DFT results

r2SCAN meta-GGA predicts that Ba$_{2}$CuO$_{3}$ [No. 71] has a m$_{e}$*[010] of 0.42 m0 and an electron mass parallel to the c-axis of 11 m0.
r2SCAN meta-GGA predicts that Ag$_{3}$PS$_{3}$ [No. 14] has an electron eff. mass (12° off the (100) normal) of 0.61 m0, a m$_{e}$*[010] of 0.82 m0 and an electron effective mass at 12° from the c axis of 1.9 m0.
r²SCAN+rVV10 predicts that C$_{11}$H$_{8}$ClN$_{5}$O$_{7}$ [No. 2] has an effective mass of electrons (15° from the normal to the a–c plane) of 1.6 m0 and a m$_{e}$* (13° from [100]) of 11 m0.
r²SCAN+U gives MnSn$_{2}$O$_{6}$ [No. 136] an ab-plane effective electron mass of 0.47 m0.
r2SCAN meta-GGA gives TiO(SO$_{4}$)·H$_{2}$O [No. 19] a m$_{e}$* along a of 0.93 m0, an electron mass parallel to the c-axis of 29 m0 and a m$_{e}$*[010] of 32 m0.
r²SCAN+rVV10 gives Na$_{3}$Li$_{2}$Br$_{3}$Cl$_{2}$ [No. 139] an ab-plane effective electron mass of 0.39 m0 and an electron mass parallel to the c-axis of 0.41 m0.
r2SCAN meta-GGA predicts that CsSrRhF$_{6}$ [No. 74] has a m$_{e}$* along a of 0.84 m0, an electron mass parallel to the c-axis of 6.7 m0 and a m$_{e}$*[010] of 10 m0.
r2SCAN meta-GGA predicts that GaP$_{3}$O$_{9}$ [No. 14] has an electron mass 18° off the [10−1] direction of 0.53 m0, an effective mass of electrons in the [101] direction of 0.56 m0 and a m$_{e}$*[010] of 0.59 m0.
r²SCAN+rVV10 gives C$_{15}$H$_{15}$O$_{2}$RuS [No. 2] an electron mass parallel to the c-axis of 7.7 m0.
r²SCAN+U gives Ag1 F6 Mn1 [I4/mmm] an ab-plane effective electron mass of 0.50 m0.
r2SCAN meta-GGA gives CaMg$_{2}$Al$_{6}$O$_{12}$ [No. 174] an ab-plane effective electron mass of 22 m0 and an electron mass parallel to the c-axis of 0.45 m0.
r²SCAN+rVV10 predicts that C$_{9}$H$_{9}$N$_{5}$O [No. 2] has an electron mass 12° off the [1−1−1] direction of 2.0 m0, an electron mass 21° off the [110] direction of 3.9 m0 and an electron mass 25° off the [1−11] direction of 28 m0.
r2SCAN meta-GGA predicts that mullite-type Bi$_{2}$Al$_{4}$O$_{9}$ has an electron mass parallel to the c-axis of 0.46 m0, a m$_{e}$* along a of 0.51 m0 and a m$_{e}$*[010] of 1.2 m0.
r²SCAN+rVV10 gives HgSnCl$_{2}$ [No. 166] an ab-plane effective electron mass of 0.39 m0 and an electron mass parallel to the c-axis of 0.77 m0.
r²SCAN+U+rVV10 gives CsLiMnCl$_{4}$ [No. 11] a m$_{e}$*[010] of 2.9 m0, a m$_{e}$* (6° from [100]) of 3.5 m0 and an electron effective mass in a direction tilted 6 degrees from the perpendicular to the ab plane of 7.2 m0.
r²SCAN+rVV10 gives Cs1 Ga1 Sb2 [C2/c] an electron effective mass in a direction tilted 6 degrees from the perpendicular to the ab plane of 0.31 m0, a m$_{e}$* (6° from [100]) of 0.40 m0 and a m$_{e}$*[010] of 0.76 m0.
r2SCAN meta-GGA gives Li$_{2}$CdO$_{2}$ [No. 164] an ab-plane effective electron mass of 0.43 m0 and an electron mass parallel to the c-axis of 0.42 m0.
r2SCAN meta-GGA predicts that ZnCr$_{2}$O$_{7}$ [No. 4] has an electron eff. mass (12° off the (100) normal) of 6.7 m0, a m$_{e}$*[010] of 7.8 m0 and an electron effective mass at 12° from the c axis of 26 m0.
r2SCAN meta-GGA gives La$_{2}$MoO$_{4}$(SeO$_{3}$)$_{2}$ [No. 2] an electron mass 13° off the [110] direction of 5.3 m0 and an electron mass 2° off the [1−10] direction of 10 m0.
r²SCAN+rVV10 predicts that Rb$_{2}$CaPaS$_{4}$ [No. 10] has an effective mass of electrons in the [101] direction of 1.2 m0, a m$_{e}$*[010] of 2.6 m0 and an electron mass 5° off the [10−1] direction of 5.4 m0.
r2SCAN meta-GGA predicts that Tb$_{2}$TiO$_{5}$ [No. 62] has a m$_{e}$*[010] of 1.6 m0 and an electron mass parallel to the c-axis of 1.8 m0.
r²SCAN+rVV10 gives SnBSe$_{3}$ [No. 1] an electron eff. mass (6° off the (100) normal) of 0.28 m0, an electron effective mass at 22° from the c axis of 2.1 m0 and an electron effective mass at 15° from the b axis of 3.7 m0.
r²SCAN+rVV10 predicts that Ce2 Rb2 S6 U1 [C2/m] has a m$_{e}$* along a of 8.8 m0 and a m$_{e}$*[010] of 10 m0.
r²SCAN+rVV10 gives Ba$_{4}$BiTe$_{2}$Cl [No. 139] an ab-plane effective electron mass of 0.37 m0 and an electron mass parallel to the c-axis of 0.38 m0.
r2SCAN meta-GGA gives KMnTeO$_{6}$ [No. 149] an ab-plane effective electron mass of 1.8 m0 and an electron mass parallel to the c-axis of 16 m0.
r²SCAN+rVV10 predicts that CdGe$_{2}$Br$_{6}$ [No. 12] has a m$_{e}$*[010] of 0.28 m0, an electron mass 21° off the [101] direction of 0.44 m0 and an electron mass 3° off the [10−1] direction of 2.3 m0.
r2SCAN meta-GGA gives Y(ClO4)3 [P63/m] an ab-plane effective electron mass of 5.0 m0 and an electron mass parallel to the c-axis of 1.1 m0.
r²SCAN+U+rVV10 predicts that CsKMn$_{2}$Cl$_{6}$ [No. 15] has an electron effective mass at 13° from the c axis of 0.57 m0, an electron eff. mass (13° off the (100) normal) of 0.62 m0 and a m$_{e}$*[010] of 0.67 m0.
r2SCAN meta-GGA predicts that Li$_{2}$IrCuH$_{6}$ [No. 164] has an ab-plane effective electron mass of 0.54 m0 and an electron mass parallel to the c-axis of 0.55 m0.
r²SCAN+U gives SrFeO$_{2}$I [No. 12] a m$_{e}$* along a of 14 m0 and a m$_{e}$*[010] of 16 m0.
r²SCAN+rVV10 gives Sn$_{2}$PoSe$_{6}$ [No. 12] an electron eff. mass (20° off the (100) normal) of 0.28 m0, a m$_{e}$*[010] of 0.47 m0 and an electron effective mass at 20° from the c axis of 0.74 m0.
r2SCAN meta-GGA predicts that K$_{3}$NaHf$_{2}$S$_{6}$ [No. 12] has an electron eff. mass (18° off the (100) normal) of 0.80 m0, a m$_{e}$*[010] of 1.2 m0 and an electron effective mass at 18° from the c axis of 1.4 m0.